Simulation summary

Q: What does optB88-vdW//r2SCAN+rVV10 give for the reaction [C6H5N]H* + NiCp2 → [C6H5N]Ni(C5H5)* + CpH (NiCp2 = bis(cyclopentadienyl)nickel) at a full inhibitor layer of aniline (bound by aniline → C6H6N* + ½ H2; 1.9 per nm²), less one molecule per cell, on Ru (0001), bare (1.57 nm² surface unit cell) (remark: not checked against measurements; a higher saddle may lie on the way; a spectator ligand has slipped on or left its metal; its electronic state is in doubt)?
A: The ETS − E(separated reactants) is -0.79 eV and the activation barrier from the adsorbed state is 2.17 eV.

Task: estimate the rev-vdW-DF2//r2SCAN+rVV10 result for the reaction MoO2(acac)2 → C10H13MoO6* + H* (by C-H scission, on the surface's metal atoms; MoO2(acac)2 = bis(acetylacetonato)dioxomolybdenum) at a full inhibitor layer of aniline (bound by aniline → C6H6N* + ½ H2; 4.5 per nm²) on bare TiN(100) (1.78 nm² cell) (remark: not checked against measurements; from a constrained structure, not a true saddle; its electronic state is in doubt).
Answer: ETS − E(separated reactants) 3.15 eV, activation barrier from the adsorbed state 3.74 eV and change in transition-state energy on inhibition, inhibited minus uninhibited, most favourable site on each surface 6.54 eV

Q: What does HSE06-D3(BJ)//r2SCAN+rVV10 give for the reaction O-H* + HfCp(OMe)3 → O-Hf(OMe)3* + CpH (HfCp(OMe)3 = (cyclopentadienyl)trimethoxohafnium) at a full inhibitor layer of (dimethylamino)trimethylsilane (bound by SiMe3(NMe2) + H* → SiC3H9* + C2H7N; 2.5 per nm²) on non-crystalline HfO₂ with 6.7 surface OH groups per square nanometer (1.19 nm² surface unit cell) (remark: not checked against measurements; one patch of a glass that a learned potential made)?
A: The ETS − E(separated reactants) is 1.31 eV, the activation barrier from the adsorbed state is 2.30 eV, the change in transition-state energy on inhibition, inhibited minus uninhibited, most favourable site on each surface is 2.91 eV, the final-state energy with products adsorbed, relative to reactants at infinite separation is 1.08 eV and the reaction energy between isolated reactants and isolated products is -0.67 eV.

Task: estimate the r2SCAN+rVV10 result for the reaction Ru(dmpd)2 → C14H21Ru* + H* (by C-H scission; Ru(dmpd)2 = bis(2,4-dimethylpentadienyl)ruthenium) at a full inhibitor layer of aniline (bound by aniline → C6H6N* + ½ H2; 5.4 per nm²) on Cu (111), bare (1.48 nm² surface unit cell) (remark: not checked against measurements; a surface atom is drawn up, over an unknown barrier; from a constrained structure, not a true saddle).
Answer: ETS − E(separated reactants) 3.34 eV, activation barrier from the adsorbed state 3.86 eV and change in transition-state energy on inhibition, inhibited minus uninhibited, most favourable site on each surface 3.33 eV

Task: estimate the optB88-vdW//r2SCAN+rVV10 result for the reaction SiH(NMe2)3 → SiH(NMe2)2* + NMe2* (SiH(NMe2)3 = tris(dimethylamino)silane) at a full inhibitor layer of butanethiol (bound by BuSH → C4H9S* + ½ H2; 6.1 per nm²) on W (110), bare (1.48 nm² surface unit cell) (remark: not checked against measurements; from a constrained structure, not a true saddle).
Answer: ETS − E(separated reactants) 9.24 eV, activation barrier from the adsorbed state 9.88 eV and change in transition-state energy on inhibition, inhibited minus uninhibited, most favourable site on each surface 10.86 eV

Q: What does rev-vdW-DF2//r2SCAN+rVV10 give for the reaction [C6H6N]* + MoO2Cl2 → Cl* + [C6H6N]MoO2Cl at a full inhibitor layer of aniline (bound by aniline + OH* → C6H6N* + H2O; 4.9 per nm²), less one molecule per cell, on wurtzite-phase ZnO(0001) hydroxylated to a coverage of 5.6 bridge-bonded OH per nm² (1.44 nm² surface unit cell) (remark: not checked against measurements; an unconfirmed saddle; the polar slab has an unscreened field)?
A: The ETS − E(separated reactants) is -0.22 eV and the activation barrier from the adsorbed state is 0.07 eV.

Q: What does r2SCAN+rVV10 give for the reaction O-H* + MoO2Cl2 → O-MoO2Cl* + HCl at a full inhibitor layer of ethanol (bound by EtOH + OH* → C2H5O* + H2O; 3.4 per nm²) on model native oxide of Mo: a-MoO₃, 4.1 OH nm⁻² (1.46 nm² surface unit cell) (remark: not checked against measurements; from a constrained structure, not a true saddle; one patch of a glass that a learned potential made)?
A: The ETS − E(separated reactants) is 0.14 eV, the activation barrier from the adsorbed state is 0.99 eV and the change in transition-state energy on inhibition, inhibited minus uninhibited, most favourable site on each surface is 0.11 eV.

Q: What does rev-vdW-DF2//r2SCAN+rVV10 give for the reaction [C2H6N]* + Ru(EtCp)2 → EtCp* + [C2H6N]Ru(EtCp) (Ru(EtCp)2 = bis(ethylcyclopentadienyl)ruthenium) at a full inhibitor layer of (dimethylamino)trimethylsilane (bound by SiMe3(NMe2) → SiC3H9* + C2H6N*; 1.1 per nm²) on (110)-oriented Mo with a (2×1) superstructure of O in threefold hollows (one O per two surface Mo atoms) (1.82 nm² surface unit cell) (remark: not checked against measurements; a structure isn't fully relaxed; from a constrained structure, not a true saddle; the products lie above the transition state)?
A: The ETS − E(separated reactants) is 2.47 eV.

Task: estimate the r2SCAN+rVV10 result for the reaction O-H* + LaCp3 → O-La(C5H5)2* + CpH (LaCp3 = tris(cyclopentadienyl)lanthanum) at a full inhibitor layer of (dimethylamino)trimethylsilane (bound by SiMe3(NMe2) + H* → SiC3H9* + C2H7N; 2.8 per nm²), less one molecule per cell, on non-crystalline SiO₂ with 4.1 surface OH groups per square nanometer (1.45 nm² surface unit cell) (remark: not checked against measurements; one patch of a glass that a learned potential made; the slab has a lower form).
Answer: ETS − E(separated reactants) -0.27 eV, activation barrier from the adsorbed state 0.74 eV, change in transition-state energy on inhibition, inhibited minus uninhibited, most favourable site on each surface 0.61 eV, final-state energy with products adsorbed, relative to reactants at infinite separation -0.66 eV and reaction energy between isolated reactants and isolated products -0.32 eV

Task: estimate the HSE06-D3(BJ)//r2SCAN+rVV10 result for the reaction [C6H5N]H* + InCp → [C6H5N]In* + CpH (InCp = (cyclopentadienyl)indium) at a full inhibitor layer of aniline (bound by aniline + OH* → C6H6N* + H2O; 4.5 per nm²), less one molecule per cell, on non-crystalline Al₂O₃ with 7.2 surface OH groups per square nanometer (1.11 nm² surface unit cell) (remark: not checked against measurements; one patch of a glass that a learned potential made; the slab has a lower form).
Answer: ETS − E(separated reactants) 0.98 eV, activation barrier from the adsorbed state 1.47 eV, final-state energy with products adsorbed, relative to reactants at infinite separation 0.27 eV and reaction energy between isolated reactants and isolated products 0.82 eV

Q: What does optB88-vdW//r2SCAN+rVV10 give for the reaction Ru(acac)2(CO)2 → Ru(acac)2(CO)* + CO* (Ru(acac)2(CO)2 = bis(acetylacetonato)dicarbonylruthenium) on Pt (111), bare (1.67 nm² surface unit cell) (remark: r2SCAN+rVV10 missed its lab check on barriers; its electronic state is in doubt)?
A: The ETS − E(separated reactants) is -1.46 eV.

Task: estimate the r2SCAN+rVV10 result for the reaction N-[C6H12BO2]* + Hf(NMe2)4 → N-Hf(NMe2)3* + [C6H12BO2]NMe2 (Hf(NMe2)4 = tetrakis(dimethylamido)hafnium) at a full inhibitor layer of pinacolborane (bound by HBpin + H* → BC6H12O2* + H2; 1.7 per nm²) on amorphous Si₃N₄ with surface densities of 4.3 NH₂ and 4.3 NH per nm² (1.16 nm² surface unit cell) (remark: not checked against measurements; its edge-sharing tetrahedra may be unusually reactive; one patch of a glass that a learned potential made; the slab has a lower form).
Answer: ETS − E(separated reactants) 1.15 eV, activation barrier from the adsorbed state 2.00 eV, final-state energy with products adsorbed, relative to reactants at infinite separation 0.43 eV and reaction energy between isolated reactants and isolated products -0.38 eV